Simulation summary

crystal & symmetry & case & theory & result \\
\hline
triclinic Ta$_2$Mo$_2$C$_3$ & P$\bar{1}$, no. 2 & neutral tantalum vacancy ($\mathrm{V_{Ta}}$), simulation box of 28 atoms & HSE06 & average DOS within approximately ±0.4 eV of the Fermi level 0.279 states/eV per atom \\
rhombohedral Mg$_3$CdPdPtCu$_6$ & R3m, no. 160 & - & PBEsol & average DOS within approximately ±0.4 eV of the Fermi level 0.315 states/eV per atom; mixing enthalpy with respect to R$\bar{3}$m Mg$_4$PdPtCu$_6$ and R$\bar{3}$m Cd$_4$PdPtCu$_6$ -3.235 meV/atom \\
rhombohedral SrMgSc$_2$Au$_4$ & R$\bar{3}$m, no. 166 & hafnium-for-scandium substitution ($\mathrm{Hf_{Sc}}$), sublattice concentration 1/8 & r2SCAN+SOC & average DOS within approximately ±0.4 eV of the Fermi level 0.536 states/eV per atom \\
trigonal HfIr$_3$B$_4$ & P$\bar{3}$, no. 147 & - & HSE06 & average DOS within approximately ±0.4 eV of the Fermi level 0.200 states/eV per atom \\
orthorhombic Sr$_5$MgZn$_2$ & Fmmm, no. 69 & - & BEEF-vdW & average DOS within approximately ±0.4 eV of the Fermi level 1.133 states/eV per atom \\
Ti2N & P-3m1 & O substituting for N, 1 in 9 & LDA & average DOS within approximately ±0.4 eV of the Fermi level 0.806 states/eV per atom \\
monoclinic PtSeTe & C2/m, no. 12 & indium-for-platinum substitution ($\mathrm{In_{Pt}}$) (next to 6 Se), 25% In substitution & revTPSS & average DOS within approximately ±0.4 eV of the Fermi level 0.317 states/eV per atom \\
trigonal LiSr$_3$Ru$_2$O$_9$ & P$\bar{3}$, no. 147 & - & r2SCAN+SOC & average DOS within approximately ±0.4 eV of the Fermi level 0.571 states/eV per atom \\
tetragonal Ba$_2$Hg & I4/mmm, no. 139 & gold-for-mercury substitution ($\mathrm{Au_{Hg}}$), sublattice concentration 1/9 & PBEsol & average DOS within approximately ±0.4 eV of the Fermi level 0.937 states/eV per atom \\
tetragonal SrLaIr$_4$Ge$_4$ & P4/mmm, no. 123 & - & HSE12s & average DOS within approximately ±0.4 eV of the Fermi level 0.294 states/eV per atom \\
Sc5Sb4Se & Immm & neutral Se-on-Sb antisite (site 1 of 2), 30-atom cell & LDA & average DOS within approximately ±0.4 eV of the Fermi level 0.377 states/eV per atom \\
hexagonal ZrCr$_6$Ge$_6$ & P6/mmm, no. 191 & neutral carbon interstitial ($\mathrm{C_{i}}$), simulation box of 39 atoms & OFR2 & average DOS within approximately ±0.4 eV of the Fermi level 0.795 states/eV per atom \\
orthorhombic La$_2$NiGa$_8$ & Cmmm, no. 65 & - & r2SCAN & average DOS within approximately ±0.4 eV of the Fermi level 0.409 states/eV per atom \\
tetragonal Zr$_5$Ru & P4/mmm, no. 123 & hafnium-for-zirconium substitution ($\mathrm{Hf_{Zr}}$) (site 3 of 3), sublattice concentration 1/20 & r2SCAN & average DOS within approximately ±0.4 eV of the Fermi level 1.061 states/eV per atom \\
BaUTe4 & C2/m & - & r2SCAN & average DOS within approximately ±0.4 eV of the Fermi level 0.594 states/eV per atom; spin polarisation in the vicinity of the Fermi level 83.86 %; maximum local spin moment 2.534 μB \\
rhombohedral Hf$_2$Ta$_2$V$_3$C$_7$ & R3m, no. 160 & - & LDA & average DOS within approximately ±0.4 eV of the Fermi level 0.379 states/eV per atom \\